At the DFT-r2SCAN level, monoclinic BaVSe₄ (P2₁/c) shows a density of 4.53 g/cm³, an energy above competing phases of 77 meV/atom and a cohesive energy of 3.97 eV/atom.